First-principles data

When L12 TiPd3 (space group Pm-3m) (-1% biaxial strain in the (001) plane) is calculated with r2SCAN (remark: without LO-TO splitting), the highest phonon wavenumber at q = 0 (without LO–TO splitting) is 221 cm⁻¹.

We ran AM05 on Al₃NP₂ (space group No. 44) and found that its average volume per atom is 16.5 Å3/atom.

When CaBa₄Se₅ (space group No. 166) (sheared by +2.25% between the [0001] and [11̄00] axes) is calculated with PBEsol, the lowest ω_opt(Γ) (< 0 if imaginary) is 40.35 cm⁻¹, the average electronic part of the relative permittivity is 5.636 and the long-wavelength index of refraction (isotropic average) is 2.374.

When Ag₅Pd (space group No. 65) (ε_biax = +2.4% in the (100) plane) is calculated with r2SCAN, the calculated band-gap energy is 0.00 eV.

When Sr₂GeO₄ (space group No. 11) (at 2 gigapascals) is calculated with PBEsol (remark: without LO-TO splitting), the highest phonon wavenumber at q = 0 (without LO–TO splitting) is 735 cm⁻¹.

When AlGeO₃ (space group No. 162) is calculated with BLYP, the directional harmonic mean hole mass ⟨1/mh*⟩⁻¹ is 0.675 m_e.

When MgZn4SSe4 (space group I-4m2) (-1% uniaxial strain along [001]) is calculated with PBEsol, the average volume per atom is 22.3 Å3/atom.

When Pb₃Pt₃ScLu₂Li₃ (space group No. 44) is calculated with HSE06, the calculated band-gap energy is 0.54 eV.

We ran vdW-DF2 on La2Zn2Al4SiGe (space group Amm2) and found that its formation energy per atom is -0.39 eV per atom.

When Ta2ZrWC2 (space group P3m1) is calculated with MACE-MPA-0 (machine-learned potential), the average volume per atom is 14.0 Å3/atom.

We ran LDA on As4Se3 (space group Pnma) and found that its average volume per atom is 24.9 Å3/atom.

We ran HSE06 on ScCaS₂ (space group No. 123) (in the unit cell of CaYS₂) and found that its calculated band-gap energy is 0.00 eV.

We ran HSE06 on CaBa₂GeTe₄ (space group No. 10) and found that its calculated direct gap Eg,dir is 2.316 eV.

We ran PBEsol+U on Cs4RbCuO2Te (space group P4/mmm) (+3.38% shear strain between [110] and [001]) and found that its calculated direct gap Eg,dir is 1.006 eV.

We ran r2SCAN on Ga₄N₂PAs (space group No. 156) (remark: without LO-TO splitting) and found that its highest phonon wavenumber at q = 0 (without LO–TO splitting) is 629 cm⁻¹.

We ran HSE06+BSE on AlGaLi₂O₄ (space group No. 82) and found that its binding energy of the first direct exciton is 0.781 eV, its lowest bright exciton energy is 5.308 eV and its refractive index at 589 nm including excitonic effects is 1.764.

When Ge₃TiO₈ (space group No. 47) is calculated with DD-RSH-CAM, the calculated direct gap Eg,dir is 4.513 eV.

We ran GFN1-xTB (tight binding) on AlB₃N₄ (space group No. 8) (+1.6% uniaxial deformation along [100]) (remark: doubtful: it relaxed to a cell whose proportions differ from the given one's by over 8%) and found that its average volume per atom is 9.6 Å3/atom.

When AgCo₂Si₂ (space group No. 127) (in the unit cell of Co₂CuSi₂) is calculated with r2SCAN, the bulk resistivity at room temperature is 10.2 μΩ-cm.

When Ga₂Sc₆N (space group No. 225) is calculated with PET-OMAD-S (machine-learned potential), the bulk modulus B is 80 GPa.

We ran PBEsol on In2AlGaNSb3 (space group Pmm2) and found that its highest Γ-point phonon frequency of the simulation cell is 482.6 cm⁻¹.

When tetragonal BiOBr is calculated with PBEsol (remark: without LO-TO splitting), the highest phonon wavenumber at q = 0 (without LO–TO splitting) is 461 cm⁻¹.

We ran PET-OMat-S (machine-learned potential) on AgSbSn (space group No. 26) and found that its formation energy per atom is 0.07 eV per atom.

We ran PBEsol on Co₂TiP₂ (space group No. 164) and found that its basal-plane ρλ is 12.17 10⁻¹⁶ Ω m², its bulk resistivity × MFP, c direction is 9.710 10⁻¹⁶ Ω m², its VRH Poisson's ratio is 0.303, its polycrystalline longitudinal sound velocity is 7.173 km s⁻¹, its aggregate shear-wave velocity VS is 3.815 km s⁻¹ and its Debye temperature from elastic constants is 545.2 K.